MgZnO2 [Pmc21], Nb on Mg's site, an ordered alloy by r2SCAN => Bader charge of the Nb atom in charge state +3 2.73 e, Bader charge of the Nb atom in charge state +2 2.36 e, Bader charge of the Nb atom in charge state +1 2.26 e